Simulation summary

cubic In4AsN3 [P-43m, cubic] was studied in PET-MAD-S 1.6 (machine-learned potential), where its bulk modulus B0 equals 106 GPa.
rhombohedral silver bifluoride [R-3m, rhombohedral] was studied in PBE, where its bulk modulus B0 equals 37 GPa.
orthorhombic Pt2YKP2 [Pmm2, orthorhombic] was studied in PET-MAD-S 1.6 (machine-learned potential), where its bulk modulus B0 equals 90 GPa.
Within PBEsol, cubic PtCo3Fe4 [Im-3m, cubic] is found to have a bulk modulus B0 of 220 GPa.